Crystal & Symmetry & Method & Calculated density [g/cm³] & Energy above the convex hull of competing phases [meV atom⁻¹] & Cohesive energy [eV per atom] & Fermi-level density of states [per eV per atom] \\
\hline
VNb$_{4}$Se$_{8}$ & P6$_{3}$/mmc & r2SCAN & 6.49 & -10 & 4.99 & 0.40 \\